DFT results

We ran HSE06-D3(BJ)//r²SCAN+rVV10 on the etch step (*Si)2(*SiH)SiBr + HBr(g) → (*Si)2SiBr2 + *SiH2 (HBr breaking the Si-Si dimer bond) on H-terminated Si(100)-(2×1) (one H per dimer atom) (1.18 nm² surface cell) (remark: its k-points omit Γ, so the gap may be too wide) and found that its computed thin-slab energy gap before the reaction step, taking surface states into account is 2.10 eV, its energy of the highest occupied state of the initial slab, referenced to vacuum is -5.72 eV, its E_LUMO (slab, before reaction, vs. vacuum) is -3.61 eV, its computed thin-slab band gap including surface states after the reaction step and removal of any gaseous product is 2.16 eV, its vacuum-aligned highest occupied level of the product slab, free of gaseous products is -5.67 eV and its lowest unoccupied eigenvalue of the reacted slab, referenced to the vacuum level, with no gas-phase products present is -3.51 eV.
When the gas-phase reaction SeH(NH2) → Se + NH3 is calculated with ωB97M(2)//PBE0-D3(BJ) (remark: not checked against measurements), the reaction enthalpy at 298 K is 104.9 kJ mol⁻¹.
When the perovskite compound BaTiO3 (Amm2 phase, (001) film biaxially strained by +2%, pseudocubic setting with a ≤ b) is calculated with PBEsol (remark: not checked against measurements), the lattice parameter a is 4.070 Å, the unit cell parameter b is 4.070 Å, the lattice parameter c is 3.911 Å, the formula unit volume Vfu is 64.78 Å³ and the mean metal–anion–metal bridging angle between octahedra is 171.0 degrees.
We ran r²SCAN on an In atom (neighbours O at 2.05, 2.10, 2.10, 2.20 and 2.20 Å; nearest metal Zn at 2.98 Å; 5.02 Å from the defect) at an O vacancy (charge +1; the missing O was bonded to 3 In and 1 Ga; nearest metals In at 2.0 Å, In at 2.2 Å, In at 2.3 Å, Ga at 2.9 Å and Zn at 3.2 Å) in amorphous mixed oxide of indium, gallium and zinc in the atomic proportions 3:1:2 (remark: not checked against measurements; a learned potential made the glass; this method's Ga and In couplings were 30 to 70% too small in two measured radicals; the isotropic part lacks core polarization; this form is never the stable one in HSE06) and found that its ¹¹⁵In isotropic hyperfine coupling constant is 33.6 MHz, its weakest principal hyperfine coupling to the indium-115 nucleus is 32.2 MHz, its principal ¹¹⁵In hyperfine coupling constant of intermediate magnitude is 32.4 MHz and its principal ¹¹⁵In hyperfine coupling constant of greatest magnitude is 36.3 MHz.
We ran rev-vdW-DF2 on a 6-atom platinum nucleus on the clean MgO(100) surface (without surface reaction) (remark: the same calculation in r2SCAN+rVV10 missed its lab check; the flat form isn't level) and found that its energy of the heaped or upright form less the flat-lying form is -2.06 eV.
When gaseous CoCl2⁺ (cation of: cobalt dichloride) is calculated with ωB97M-V//ωB97X-D3(BJ), the ground-state multiplicity is 5.
We ran HSE06 on P21/c monoclinic ZrO2 with cation-site Ta (3.12%) and anion-site N (1.56%) (zero pressure, one Zr31TaO63N SQS) (remark: not checked against measurements) and found that its shortest pseudocubic lattice parameter is 5.145 Å, its middle pseudocubic lattice parameter is 5.190 Å and its length of the longest pseudocubic cell edge is 5.322 Å.
When an isolated slab with 5 metal-atom layers built from bulk antipolar Pbca HfO2 in the (211) orientation (indices referred to a 10.0 × 5.2 × 5.0 Å cell, in-plane lattice parameters optimized, as-cut areas used, clean surfaces) is calculated with r²SCAN+rVV10 (remark: not checked against measurements), the layer-averaged cation Bader charge (cation layer 1 from the surface, mean of top and bottom) is 2.63 e, the layer-averaged cation Bader charge (cation layer 2 from the surface, mean of top and bottom) is 2.66 e and the layer-averaged cation Bader charge (cation layer 3 from the surface, mean of top and bottom) is 2.66 e.